First-principles data

| compound | space group | system | method | remark | A_iso(⁵¹V) [MHz] | vanadium-51 axial hyperfine parameter b (with A∥ = a + 2b) [MHz] |
|---|---|---|---|---|---|---|
| zincblende gallium arsenide | F-43m | vanadium-for-gallium substitution, charge 0, spin 1, about Td symmetry, nucleus: V with 4 As at 2.47 Å, part of the defect and with the most spin | PBEsol on HSE06 geometries | transition-metal guests' couplings missed their lab check; the orbital term is left out, and may be large | -49.1 | 0.00 |
| C-type yttria | - | vanadium-for-yttrium substitution, charge -1, spin 3/2, on the Y site with 6 O at a mean 2.28 Å, about S6 symmetry, nucleus: V with 6 O at 2.27 Å, part of the defect and with the most spin | r2SCAN on HSE06 geometries | transition-metal guests' couplings missed their lab check; the orbital term is left out, and may be large | -95.1 | 4.27 |
| beta-Ga2O3 | C2/m | vanadium (V, which isn't a vacancy) on Ga's site, charge +1, spin 1/2, on the Ga site with 6 O at a mean 2.00 Å, about Cs symmetry, nucleus: V with 6 O at 1.87 to 2.07 Å, part of the defect and with the most spin | r2SCAN on HSE06 geometries | transition-metal guests' couplings missed their lab check; the orbital term is left out, and may be large | -85.3 | -99.9 |
| 4H-SiC | P63mc | F on C's site next to vanadium (V, which isn't a vacancy) on Si's site, 4H polytype, charge +3, spin 1/2, on the quasi-cubic site of C and the quasi-cubic site of Si, about C1 symmetry, nucleus: V with 4 C at 1.89 to 2.18 Å and 3 Si at 2.56 to 2.62 Å, part of the defect and with the most spin | r2SCAN on HSE06 geometries | transition-metal guests' couplings missed their lab check; the orbital term is left out, and may be large | -43.7 | -78.2 |
| zincblende SiGe | - | vanadium in an interstitial position, an ordered alloy, charge +2, spin 3/2, about Td symmetry, nucleus: V with 4 Si at 2.51 Å and 6 Ge at 2.81 to 2.82 Å, part of the defect and with the most spin | r2SCAN on HSE06 geometries | transition-metal guests' couplings missed their lab check; the orbital term is left out, and may be large | -13.0 | 0.00 |